Relaxed structures from a DFT study of a free-standing 3.11 nm thick (111) film of Ir (Fm-3m); 14 atomic layers, with 7.8 F atoms/nm² adsorbed in an ordered layer on the top face

They can include metastable forms, forms that only their symmetry keeps from distorting, and reference structures, such as a clean host or a free molecule. Many lattices were held, and may come from another functional.

A film (1 F and 28 Ir atoms), relaxed in PBEsol:
29
Lattice="4.0861 2.3591 0 -1.362 2.3591 0 0 0 43.9" pbc="T T F"
Ir 1.361 0.802 7.642
Ir 2.722 3.161 7.643
Ir -0.001 0.015 9.802
Ir 1.361 2.374 9.801
Ir 0.001 1.587 11.998
Ir 2.724 1.587 12
Ir 1.362 0.799 14.214
Ir 2.723 3.159 14.215
Ir -0.003 0.012 16.422
Ir 1.358 2.371 16.424
Ir -0.002 1.585 18.633
Ir 2.722 1.584 18.634
Ir 1.364 0.796 20.842
Ir 2.726 3.156 20.842
Ir 0.006 0.006 23.05
Ir 1.368 2.366 23.05
Ir 0.011 1.574 25.262
Ir 1.373 3.934 25.258
Ir 0.019 3.144 27.468
Ir 2.742 3.139 27.47
Ir -1.34 2.346 29.676
Ir 1.388 2.349 29.673
Ir 0.026 1.562 31.884
Ir 1.393 3.914 31.899
Ir 0.011 3.13 34.056
Ir 2.707 3.149 34.145
Ir 0.006 0.011 36.24
Ir 1.407 2.296 36.246
F 0.613 1.187 37.942

A film (1 F and 28 Ir atoms), relaxed in PBEsol:
29
Lattice="4.0861 2.3591 0 -1.362 2.3591 0 0 0 43.9" pbc="T T F"
Ir 1.339 0.788 7.634
Ir 2.701 3.147 7.634
Ir 1.339 2.36 9.793
Ir 4.063 2.36 9.794
Ir -0.026 1.572 11.99
Ir 2.699 1.572 11.99
Ir 1.333 0.784 14.205
Ir 2.695 3.143 14.206
Ir 1.328 2.353 16.412
Ir 4.051 2.353 16.412
Ir -0.04 1.563 18.62
Ir 2.684 1.563 18.62
Ir 1.316 0.774 20.827
Ir 2.678 3.133 20.827
Ir 1.308 2.341 23.034
Ir 4.031 2.341 23.032
Ir -0.061 1.551 25.241
Ir 2.664 1.551 25.24
Ir 2.658 3.12 27.446
Ir 1.295 0.761 27.451
Ir 1.287 2.329 29.655
Ir 4.012 2.329 29.657
Ir -0.083 1.538 31.882
Ir 2.644 1.539 31.857
Ir 1.27 0.746 34.067
Ir 2.644 3.112 34.089
Ir 1.274 2.322 36.195
Ir 4.002 2.323 36.259
F 3.986 2.314 38.182

A film (1 F and 28 Ir atoms), relaxed in r2SCAN:
29
Lattice="4.0861 2.3591 0 -1.362 2.3591 0 0 0 43.9" pbc="T T F"
Ir 1.358 0.799 7.547
Ir 2.722 3.159 7.549
Ir -0.005 0.012 9.723
Ir 1.357 2.371 9.721
Ir -0.004 1.585 11.936
Ir 2.72 1.585 11.935
Ir 1.356 0.798 14.167
Ir 2.718 3.157 14.167
Ir -0.007 0.011 16.392
Ir 1.356 2.37 16.392
Ir -0.007 1.584 18.617
Ir 2.717 1.583 18.617
Ir 1.355 0.797 20.842
Ir 2.717 3.156 20.842
Ir 1.354 2.369 23.067
Ir 4.078 2.369 23.065
Ir -0.01 1.581 25.292
Ir 2.715 1.582 25.29
Ir 1.353 0.796 27.519
Ir 2.715 3.155 27.514
Ir 1.35 2.367 29.738
Ir 4.075 2.367 29.741
Ir -0.017 1.577 31.985
Ir 2.71 1.579 31.955
Ir 1.346 0.792 34.182
Ir 2.716 3.156 34.208
Ir 1.352 2.368 36.329
Ir 4.076 2.368 36.387
F 0.018 0.025 38.315

A film (1 F and 28 Ir atoms), relaxed in r2SCAN:
29
Lattice="4.0861 2.3591 0 -1.362 2.3591 0 0 0 43.9" pbc="T T F"
Ir 1.359 0.798 7.541
Ir 2.72 3.157 7.54
Ir -0.005 0.011 9.715
Ir 1.357 2.37 9.716
Ir -0.005 1.584 11.928
Ir 2.72 1.584 11.927
Ir 1.356 0.797 14.16
Ir 2.718 3.156 14.159
Ir 1.354 2.368 16.384
Ir 4.079 2.367 16.384
Ir -0.009 1.58 18.61
Ir 2.716 1.58 18.609
Ir 1.353 0.794 20.834
Ir 2.715 3.154 20.833
Ir 1.352 2.367 23.058
Ir 4.078 2.367 23.058
Ir -0.01 1.578 25.283
Ir 2.712 1.578 25.286
Ir 1.347 0.792 27.511
Ir 2.715 3.15 27.507
Ir 1.348 2.366 29.734
Ir 4.076 2.368 29.729
Ir -0.014 1.588 31.975
Ir 2.717 1.578 31.954
Ir 2.707 3.137 34.141
Ir -0.013 3.103 34.245
Ir 1.364 2.329 36.347
Ir 4.04 2.404 36.353
F 2.684 2.269 38.055
